Task: estimate the SCAN result for MnReB8 [P2/m] (on the lattice of MnFeB8).
Answer: density of states within about 0.2 eV of the Fermi level 0.170 states/eV per atom, spin polarisation near the Fermi level -21.96 % and largest spin moment on one atom 0.612 μB

Q: What does PBEsol give for Pb3SnHg2Te6 [Cmmm]?
A: The formation energy is -0.2 eV per atom.